Computed values

RuF₅* on RuAl(100) (Al-terminated) with 11.2 F per nm² pre-adsorbed (1.07 nm² cell) was studied in optB88-vdW//rev-vdW-DF2 (remark: the same calculation in rev-vdW-DF2 missed its lab check on clean surfaces; the surface itself rearranges; the layer rearranges into a higher form than its reference, and a lower one may exist; it may split as it lands), where its change in adsorption energy from the clean surface (positive if weaker) equals 3.69 eV.
Within RPBE//rev-vdW-DF2, NbCl5 adsorbed on Si-terminated NbSi2(10-12) precovered with 13.7 Si per nm² (1.53 nm² cell) (remark: the same calculation in rev-vdW-DF2 missed its lab check on clean surfaces; a ligand has nearly left the adsorbed molecule; it may split as it lands; the layer has a lower arrangement that the search missed; the clean surface was searched harder than the layer) is found to have a change in adsorption energy from the clean surface (positive if weaker) of 0.45 eV.